Calculated properties

With LAK on r²SCAN geometries, we obtain for Nb-doped ZnO (P63mc, 1.39% of Zn sites substituted, 5.9×10²⁰ cm⁻³) (neutral dopant array, unrelaxed cell (undoped r2SCAN lattice), site symmetry m, SOC off) (remark: not checked against measurements; another form is close in energy, and other methods may prefer it) a ratio of doped to pristine band group velocity at the Fermi level, with supercell folding corrected for of 0.98, a Bloch character of the unfolded band at the Fermi energy of 96 %, a Nb character of the band at the Fermi surface of 1.2 % and a projected weight of the undoped band on the atom to be replaced, at the Fermi surface of 0.6 %. Calculations on InGaZnO4 (R3m) with Ge on 4% of the In sites (4.9×10²⁰ cm⁻³) (crystal with Ga and Zn in separate layers, periodic array of neutral dopants, at the undoped r2SCAN lattice, no spin-orbit coupling) with r2SCAN (remark: not checked against measurements) yield a ratio of doped to pristine band group velocity at the Fermi level, with supercell folding corrected for of 0.99, a Bloch character of the unfolded band at the Fermi energy of 98 %, a Ge character of the band at the Fermi surface of 1.7 % and a projected weight of the undoped band on the atom to be replaced, at the Fermi surface of 1.2 %. Calculations on ZnSe (F-43m) with Na on 1.56% of the Zn sites (3.4×10²⁰ cm⁻³) (periodic array of neutral dopants, at the undoped r2SCAN lattice, no spin-orbit coupling) with r2SCAN (remark: not checked against measurements) yield a ratio of doped to pristine band group velocity at the Fermi level, with supercell folding corrected for of 0.86, a Bloch character of the unfolded band at the Fermi energy of 83 %, a Na character of the band at the Fermi surface of 0.2 % and a projected weight of the undoped band on the atom to be replaced, at the Fermi surface of 0.3 %. With HSE06 on r²SCAN geometries, we obtain for ZnO:Mn (P63mc, [Mn] = 2.6×10²¹ cm⁻³, 6.25% of Zn sites) (neutral dopants in a periodic supercell, undoped r2SCAN lattice parameters, without SOC) (remark: not checked against measurements) a v$_{doped}$/v$_{undoped}$ (conduction band velocity, supercell folding corrected, at the filling level for one electron per dopant) of 1, a conduction-band spectral weight after unfolding, at the energy one electron per impurity atom would reach of 99 %, a Mn-projected weight of the conduction band at the E$_F$ expected for one electron per dopant of 1.8 % and a site-projected conduction-band weight (replaced atom, before doping, at the level reached with one electron per dopant) of 2.7 %. Calculations on InAlP2 (P-4m2) with S on 6.25% of the P sites (1.4×10²¹ cm⁻³) (ordered alloy, periodic array of neutral dopants, at the undoped r2SCAN lattice, no spin-orbit coupling) with TASK on r²SCAN geometries (remark: not checked against measurements) yield a ratio of doped to pristine band group velocity at the Fermi level, with supercell folding corrected for of 0.98, a Bloch character of the unfolded band at the Fermi energy of 91 %, a S character of the band at the Fermi surface of 4.4 % and a projected weight of the undoped band on the atom to be replaced, at the Fermi surface of 2.4 %. With TASK on r²SCAN geometries, we obtain for AlN:In (P63mc, [In] = 1.3×10²¹ cm⁻³, 2.78% of Al sites) (neutral dopants in a periodic supercell, undoped r2SCAN lattice parameters, without SOC) (remark: not checked against measurements) a v$_{doped}$/v$_{undoped}$ (conduction band velocity, supercell folding corrected, at the filling level for one electron per dopant) of 0.92, a conduction-band spectral weight after unfolding, at the energy one electron per impurity atom would reach of 77 %, an In-projected weight of the conduction band at the E$_F$ expected for one electron per dopant of 8.0 % and a site-projected conduction-band weight (replaced atom, before doping, at the level reached with one electron per dopant) of 1.9 %. With HSE06 on r²SCAN geometries, we obtain for Zn$_2$SnO$_4$ (P$_{4122}$), with 25% of Sn replaced by Zr (3.1 × 10^21 cm^-3) (neutral dopants in a periodic supercell, undoped r2SCAN lattice parameters, without SOC) (remark: not checked against measurements) a v$_{doped}$/v$_{undoped}$ (conduction band velocity, supercell folding corrected, at the filling level for one electron per dopant) of 1.03, a conduction-band spectral weight after unfolding, at the energy one electron per impurity atom would reach of 87 %, a Zr-projected weight of the conduction band at the E$_F$ expected for one electron per dopant of 2.3 % and a site-projected conduction-band weight (replaced atom, before doping, at the level reached with one electron per dopant) of 6.1 %. Calculations on β-Ga$_2$O$_3$ (space group C2/m) doped with 1.6×10²¹ cm⁻³ As (4.17% substitution on the Ga sublattice) (ordered neutral dopants, site CN = 6 (O neighbors), undoped-host lattice (r2SCAN), site sym. m, w/o SOC) with TASK on r²SCAN geometries (remark: not checked against measurements; another form is close in energy, and other methods may prefer it) yield a v$_{doped}$/v$_{undoped}$ (conduction band velocity, supercell folding corrected, at the filling level for one electron per dopant) of 0.95, a conduction-band spectral weight after unfolding, at the energy one electron per impurity atom would reach of 89 %, an As-projected weight of the conduction band at the E$_F$ expected for one electron per dopant of 1.8 % and a site-projected conduction-band weight (replaced atom, before doping, at the level reached with one electron per dopant) of 2.1 %. Calculations on ZnSe (space group F-43m) doped with 6.9×10²⁰ cm⁻³ Al occupying 3.12% of the Zn sublattice (neutral dopants in a periodic supercell, undoped r2SCAN lattice parameters, without SOC) with HSE06 on r²SCAN geometries (remark: not checked against measurements) yield a ratio of doped to pristine band group velocity at the Fermi level, with supercell folding corrected for of 1, a Bloch character of the unfolded band at the Fermi energy of 97 %, an Al character of the band at the Fermi surface of 3.0 % and a projected weight of the undoped band on the atom to be replaced, at the Fermi surface of 1.4 %. Calculations on Ge_Ga-doped α-Ga$_2$O$_3$ (R-3c) at 6.25% Ga-site occupancy (2.6×10^21 cm^-3) (neutral dopants in a periodic supercell, undoped r2SCAN lattice parameters, without SOC) with TASK on r²SCAN geometries (remark: not checked against measurements) yield a ratio of doped to pristine band group velocity at the Fermi level, with supercell folding corrected for of 1, a Bloch character of the unfolded band at the Fermi energy of 79 %, a Ge character of the band at the Fermi surface of 18 % and a projected weight of the undoped band on the atom to be replaced, at the Fermi surface of 3.3 %. With LAK on r²SCAN geometries, we obtain for GaAlAs2 (P-4m2) with C on 6.25% of the Al sites (6.8×10²⁰ cm⁻³) (ordered alloy, periodic array of neutral dopants, at the undoped r2SCAN lattice, no spin-orbit coupling) (remark: not checked against measurements) a v$_{doped}$/v$_{undoped}$ (conduction band velocity, supercell folding corrected, at the filling level for one electron per dopant) of 0.88, a conduction-band spectral weight after unfolding, at the energy one electron per impurity atom would reach of 79 %, a C-projected weight of the conduction band at the E$_F$ expected for one electron per dopant of 5.6 % and a site-projected conduction-band weight (replaced atom, before doping, at the level reached with one electron per dopant) of 1.0 %. With LAK on r²SCAN geometries, we obtain for InSb (F-43m) with S on 6.25% of the Sb sites (9.0×10²⁰ cm⁻³) (periodic array of neutral dopants, at the undoped r2SCAN+rVV10 lattice, no spin-orbit coupling) (remark: not checked against measurements; the mass is rough, as the band is strongly mixed) a ratio of doped to pristine band group velocity at the Fermi level, with supercell folding corrected for of 0.91. With TASK on r²SCAN geometries, we obtain for InSb (F-43m) with Ge on 3.12% of the Sb sites (4.5×10²⁰ cm⁻³) (periodic array of neutral dopants, at the undoped r2SCAN+rVV10 lattice, no spin-orbit coupling) (remark: not checked against measurements) a ratio of doped to pristine band group velocity at the Fermi level, with supercell folding corrected for of 1, a Bloch character of the unfolded band at the Fermi energy of 98 %, a Ge character of the band at the Fermi surface of 2.9 % and a projected weight of the undoped band on the atom to be replaced, at the Fermi surface of 2.5 %. With TASK on r²SCAN geometries, we obtain for crystalline GaAlAs$_2$ (P-4m2) with 6.8×10²⁰ cm⁻³ of Be impurities at 6.25% Ga-site occupancy (ordered alloy, periodic dopants in charge state q = 0, undoped lattice parameters from r2SCAN, w/o SOC) (remark: not checked against measurements) a ratio of doped to pristine band group velocity at the Fermi level, with supercell folding corrected for of 0.99, a Bloch character of the unfolded band at the Fermi energy of 98 %, a Be character of the band at the Fermi surface of 0.8 % and a projected weight of the undoped band on the atom to be replaced, at the Fermi surface of 0.9 %. Calculations on 2H-MoTe$_2$:Ta (P63/mmc, [Ta] = 5.4×10²⁰ cm⁻³, 4.17% of Mo sites) (bulk layered compound, periodic impurities in the neutral charge state, lattice vectors from r2SCAN+rVV10 before doping, SOC off) with TASK on r²SCAN+rVV10 geometries (remark: not checked against measurements; the mass is rough, as the band is strongly mixed) yield a ratio of doped to pristine band group velocity at the Fermi level, with supercell folding corrected for of 0.87. Calculations on AlSb (space group F-43m) doped with 5.4×10²⁰ cm⁻³ Be occupying 3.12% of the Al sublattice (non-SOC calculation, ordered array of charge-neutral dopants, undoped r2SCAN+rVV10 cell parameters) with HSE06 on r²SCAN geometries (remark: not checked against measurements) yield a ratio of doped to pristine band group velocity at the Fermi level, with supercell folding corrected for of 1.01, a Bloch character of the unfolded band at the Fermi energy of 98 %, a Be character of the band at the Fermi surface of 0.8 % and a projected weight of the undoped band on the atom to be replaced, at the Fermi surface of 0.4 %.